Simulation summary

When the gas-phase dissociation P(NMe2)2⁻ → P(NMe2)⁻ + NMe2 is calculated with ωB97M-V//ωB97X-D3(BJ) (remark: not checked against measurements), the dissociation energy at 0 K is 2.75 eV.
When the gas-phase reaction AlH2(OH)⁻ → AlH2⁻ + OH is calculated with ωB97M-V//ωB97X-D3(BJ) (remark: not checked against measurements; the ion is at best metastable), the dissociation energy at 0 K is 4.42 eV.
When the gas-phase dissociation SiH(OEt)2⁺ → Si(OEt)2⁺ + H is calculated with ωB97M-V//ωB97X-D3(BJ) (remark: not checked against measurements), the dissociation energy at 0 K is 3.89 eV.
When TaO2⁻ formation by gas-phase elimination of atomic F from TaO2F⁻ is calculated with ωB97M-V//ωB97X-D3(BJ) (remark: not checked against measurements), the dissociation energy at 0 K is 6.44 eV.
When the gas-phase dissociation BrNO⁺ → NO⁺ + Br is calculated with ωB97M-V//ωB97X-D3(BJ) (remark: not checked against measurements), the dissociation energy at 0 K is 0.52 eV.
When the gas-phase dissociation WCl5(OiPr)⁺ → WCl5 + OiPr⁺ (rearranged) is calculated with ωB97M-V//ωB97X-D3(BJ) (remark: not checked against measurements; the ion is at best metastable), the dissociation energy at 0 K is -1.26 eV.
When the gas-phase dissociation InO⁺ (in loosely held pieces) → In + O⁺ is calculated with ωB97M-V//ωB97X-D3(BJ) (remark: not checked against measurements; unsure, as CCSD(T) disagrees), the dissociation energy at 0 K is 8.23 eV.
We ran ωB97M-V//ωB97X-D3(BJ) on SCl⁻ formation by gas-phase elimination of atomic O from SOCl⁻ (remark: not checked against measurements; a ground state's spin is unsure) and found that its dissociation energy at 0 K is 4.10 eV.
When the unimolecular decomposition TaOF3⁻ → O⁻ + TaF3 in vacuum is calculated with ωB97M-V//ωB97X-D3(BJ) (remark: not checked against measurements), the dissociation energy at 0 K is 7.26 eV.
When the gas-phase dissociation SnFI2⁻ → SnI2 + F⁻ is calculated with ωB97M-V//ωB97X-D3(BJ) (remark: not checked against measurements), the dissociation energy at 0 K is 3.81 eV.
When the gas-phase dissociation RuF(NH2)⁺ → Ru(NH2)⁺ + F is calculated with ωB97M-V//ωB97X-D3(BJ) (remark: not checked against measurements), the dissociation energy at 0 K is 3.53 eV.
We ran ωB97M-V//ωB97X-D3(BJ) on the gas-phase dissociation CF3COMe⁻ → CH3C(O)CF2 + F⁻ (parent molecule: 1,1,1-trifluoroacetone) (remark: not checked against measurements) and found that its dissociation energy at 0 K is 1.77 eV.
When the gas-phase dissociation SiClI2⁺ → SiI2⁺ + Cl is calculated with ωB97M-V//ωB97X-D3(BJ) (remark: not checked against measurements), the dissociation energy at 0 K is 4.27 eV.
When the fragmentation pathway [FeCl2(CO)]⁺ → FeCl(CO) + [Cl]⁺ (gas phase) is calculated with ωB97M-V//ωB97X-D3(BJ) (remark: not checked against measurements), the dissociation energy at 0 K is 7.06 eV.
When the fragmentation pathway [SnClBr]⁺ → SnBr + [Cl]⁺ (gas phase) is calculated with ωB97M-V//ωB97X-D3(BJ) (remark: not checked against measurements), the dissociation energy at 0 K is 7.17 eV.
We ran ωB97M-V//ωB97X-D3(BJ) on the gas-phase dissociation MoCl4(NMe2)⁺ → MoCl4 + NMe2⁺ (remark: not checked against measurements; a ground state's spin is unsure; the ion is taken intact, though it has a lower isomer) and found that its dissociation energy at 0 K is 1.93 eV.
We ran ωB97M-V//ωB97X-D3(BJ) on the gas-phase dissociation CF2CFCF2⁻ → CF2=C=CF2⁻ + F (parent molecule: pentafluoroallyl radical) (remark: not checked against measurements) and found that its dissociation energy at 0 K is 3.60 eV.
We ran ωB97M-V//ωB97X-D3(BJ) on RuCl⁻ formation by gas-phase elimination of atomic Cl from RuCl2⁻ (remark: not checked against measurements) and found that its dissociation energy at 0 K is 5.32 eV.
When the fragmentation pathway [RuHCl2]⁺ → RuCl2 + [H]⁺ (gas phase) is calculated with ωB97M-V//ωB97X-D3(BJ) (remark: not checked against measurements), the dissociation energy at 0 K is 5.93 eV.
We ran ωB97M-V//ωB97X-D3(BJ) on the gas-phase dissociation SnI⁻ → Sn + I⁻ (remark: not checked against measurements; an atom's spin-orbit lowering may be too small) and found that its dissociation energy at 0 K is 1.22 eV.
When the gas-phase dissociation GaMe(NCO)⁺ → GaMe⁺ + NCO is calculated with ωB97M-V//ωB97X-D3(BJ) (remark: not checked against measurements), the dissociation energy at 0 K is 3.73 eV.
When the gas-phase fragmentation [RhCl2(NH2)]⁺ → [RhCl2]⁺ + NH2 is calculated with ωB97M-V//ωB97X-D3(BJ) (remark: not checked against measurements; a ground state's spin is unsure), the dissociation energy at 0 K is 3.02 eV.
We ran ωB97M-V//ωB97X-D3(BJ) on the gas-phase dissociation Ru(acac)(CO)2⁺ → Ru(CO)2 + acac⁺ (rearranged) (acac: acetylacetonato) (remark: not checked against measurements) and found that its dissociation energy at 0 K is 5.19 eV.
When the gas-phase dissociation Ir(NH2)3⁻ → Ir(NH2)2⁻ + NH2 is calculated with ωB97M-V//ωB97X-D3(BJ) (remark: not checked against measurements), the dissociation energy at 0 K is 2.24 eV.
When the gas-phase dissociation SiMe3(CH2Ph)⁺ → SiMe3 + CH2Ph⁺ is calculated with ωB97M-V//ωB97X-D3(BJ) (remark: not checked against measurements), the dissociation energy at 0 K is 2.79 eV.
When the gas-phase fragmentation [Ni(CO)2(N2)]⁺ → [Ni(CO)(N2)]⁺ + CO is calculated with ωB97M-V//ωB97X-D3(BJ) (remark: not checked against measurements; far from the other functionals; the double hybrid and the other functionals disagree), the dissociation energy at 0 K is 0.98 eV.
We ran ωB97M-V//ωB97X-D3(BJ) on the gas-phase dissociation AsH(OMe)⁻ → AsH⁻ + OCH3 (remark: not checked against measurements) and found that its dissociation energy at 0 K is 2.73 eV.
We ran ωB97M-V//ωB97X-D3(BJ) on the unimolecular decomposition VOCl3⁻ → O⁻ + VCl3 in vacuum (remark: not checked against measurements; unsure, as CCSD(T) disagrees) and found that its dissociation energy at 0 K is 7.39 eV.
We ran ωB97M-V//ωB97X-D3(BJ) on the fragmentation pathway [BrO2]⁺ → BrO + [O]⁺ (gas phase) (remark: not checked against measurements; spin-contaminated) and found that its dissociation energy at 0 K is 5.16 eV.
When the gas-phase dissociation PO2Br⁻ → PO2⁻ + Br is calculated with ωB97M-V//ωB97X-D3(BJ) (remark: not checked against measurements), the dissociation energy at 0 K is 1.57 eV.
When the gas-phase dissociation AlCl2(NMe3)⁻ → AlCl2⁻ + NMe3 is calculated with ωB97M-V//ωB97X-D3(BJ) (remark: not checked against measurements), the dissociation energy at 0 K is 0.37 eV.
When NbO⁻ formation by gas-phase elimination of atomic Cl from NbOCl⁻ is calculated with ωB97M-V//ωB97X-D3(BJ) (remark: not checked against measurements), the dissociation energy at 0 K is 5.04 eV.